Simulation summary

the bcc W(110)/TaN(111)/bcc W(110) junction with 3 atomic layers of Ta-terminated rock-salt TaN (listed from the bottom up, matched at 6:5:6 surface cells, strained by up to 1.3%, each crystal's close-packed rows turned from the last one's by 19° then 19°) was studied in r2SCAN meta-GGA (remark: an idealized interface), where its interfacial interlayer distance at the lower W/TaN interface equals 2.41 angstrom, its shortest W–N interatomic distance at the lower W/TaN interface equals 3.68 angstrom and its shortest W–Ta interatomic distance at the lower W/TaN interface equals 2.64 angstrom.

Within r2SCAN meta-GGA, the bcc Mo(110)/hcp Ti(0001) (7 ML)/bcc Mo(110) junction (listed from the bottom up, matched at 15:14:15 surface cells, strained by up to 0.9%, close-packed rows parallel) (remark: an idealized interface) is found to have an interlayer distance between the lower Mo and Ti of 2.27 angstrom and a shortest Mo–Ti bond length between the bottom Mo and the Ti film of 2.65 angstrom.

Within r2SCAN meta-GGA, the bcc Mo(110) / δ-Ni2Si(010) junction (listed from the bottom up, matched at 9:2 surface cells, strained by up to 2.4%, each crystal's close-packed rows turned from the last one's by 6°) (remark: an idealized interface) is found to have an interplanar distance across the Mo/Ni₂Si interface (Mo lower, Ni₂Si upper) of 2.20 angstrom, a shortest Mo-Si distance between the lower Mo and the upper Ni₂Si of 2.52 angstrom and a shortest Mo-Ni distance between the lower Mo and the upper Ni₂Si of 2.48 angstrom.

Within r2SCAN meta-GGA, the C54 TiSi2(001) / 3 atomic planes of Ta-terminated rock-salt TaN(111) / bcc Mo(110) junction (listed from the bottom up, matched at 6:14:16 surface cells, strained by up to 2.5%, each crystal's close-packed rows turned from the last one's by 18° then 0°, with a the shortest axis and c the longest) (remark: an idealized interface) is found to have an interlayer separation, TaN to upper molybdenum of 2.31 angstrom, a shortest interfacial N-Mo distance, TaN to top Mo of 3.64 angstrom and a shortest interfacial Ta-Mo distance, TaN to top Mo of 2.72 angstrom.

Within r2SCAN meta-GGA, the Al/TiN/Al trilayer of fcc Al(111) and Ti-terminated rock-salt TiN(111), 7 atomic planes thick (listed from the bottom up, strained by up to 3.7%, close-packed rows parallel, the two leads twinned) (remark: an idealized interface) is found to have an interlayer separation, TiN to upper aluminum of 2.25 angstrom, a shortest interfacial N-Al distance, TiN to top Al of 3.81 angstrom and a shortest interfacial Ti-Al distance, TiN to top Al of 2.80 angstrom.

the N-terminated rock-salt TaN(111) / CsCl-type RuAl(110) junction (listed from the bottom up, matched at 12:8 surface cells, strained by up to 2.2%, each crystal's close-packed rows turned from the last one's by 8°) was studied in r2SCAN meta-GGA (remark: an idealized interface), where its interlayer spacing (between the lower TaN and the upper RuAl) equals 1.82 Å, its minimum N–Al separation between the underlying TaN and the overlying RuAl equals 2.04 angstrom, its minimum N–Ru separation between the underlying TaN and the overlying RuAl equals 2.03 angstrom, its minimum Ta–Al separation between the underlying TaN and the overlying RuAl equals 2.88 angstrom and its minimum Ta–Ru separation between the underlying TaN and the overlying RuAl equals 2.68 angstrom.

Within r2SCAN meta-GGA, the hcp Ru(0001) / 4 atomic planes of bcc Ta(110) / CsCl-type NiAl(110) junction (listed from the bottom up, matched at 15:12:8 surface cells, strained by up to 2.5%, each crystal's close-packed rows turned from the last one's by 4° then 4°) (remark: an idealized interface) is found to have an interlayer spacing (between the Ta and the upper NiAl) of 2.32 Å, a minimum Ta-Al distance between the Ta layer and the top NiAl layer of 2.69 angstrom and a minimum Ta-Ni distance between the Ta layer and the top NiAl layer of 2.55 angstrom.

the fcc Al(111) / Al-terminated θ-CuAl2(110) junction (listed from the bottom up, matched at 3:1 surface cells, strained by up to 1%, close-packed rows parallel) was studied in r2SCAN meta-GGA (remark: an idealized interface), where its interplanar distance across the Al/CuAl₂ interface (Al lower, CuAl₂ upper) equals 1.24 angstrom, its shortest Al-Al distance (between the lower Al and the upper CuAl2) equals 3.03 Å and its shortest Al-Cu distance between the lower Al and the upper CuAl₂ equals 2.50 angstrom.

Within r2SCAN meta-GGA, Ru(0001) / 7-atomic-plane TiN(111) (rock salt, Ti termination) / Ru(0001), with hcp Ru (listed from the bottom up, matched at 9:7:9 surface cells, strained by up to 1.6%, each crystal's close-packed rows turned from the last one's by 19° then 19°) (remark: an idealized interface) is found to have an interlayer separation, TiN to upper ruthenium of 2.24 angstrom, a shortest interfacial N-Ru distance, TiN to top Ru of 3.43 angstrom and a shortest interfacial Ti-Ru distance, TiN to top Ru of 2.42 angstrom.

Within r2SCAN meta-GGA, the bcc W(110)/hcp Ti(0001) (2 ML)/bcc W(110) junction (listed from the bottom up, matched at 15:14:15 surface cells, strained by up to 1.3%, close-packed rows parallel) (remark: an idealized interface; a layer is distorted or partly rebuilt) is found to have an interlayer distance between the lower W and Ti of 2.26 angstrom and a shortest W–Ti bond length between the bottom W and the Ti film of 2.66 angstrom.

Within r2SCAN meta-GGA, the Rh/TiN/Rh trilayer of fcc Rh(111) and Ti-terminated rock-salt TiN(111), 7 atomic planes thick (listed from the bottom up, matched at 9:7:9 surface cells, strained by up to 1.2%, each crystal's close-packed rows turned from the last one's by 19° then 19°, the two leads twinned) (remark: an idealized interface) is found to have an interlayer separation, TiN to upper rhodium of 2.14 angstrom, a shortest interfacial N-Rh distance, TiN to top Rh of 3.36 angstrom and a shortest interfacial Ti-Rh distance, TiN to top Rh of 2.32 angstrom.

Within r2SCAN meta-GGA, the structure with 2 atomic layers of bcc tantalum (110) sandwiched between fcc iridium (111) leads (listed from the bottom up, matched at 6:5:6 surface cells, strained by up to 0.9%, each crystal's close-packed rows turned from the last one's by 19° then 19°, the two leads twinned) (remark: an idealized interface) is found to have an interlayer spacing at the Ta/top Ir interface of 2.30 angstrom and a d_min(Ta–Ir) at the top Ta/Ir interface of 2.51 angstrom.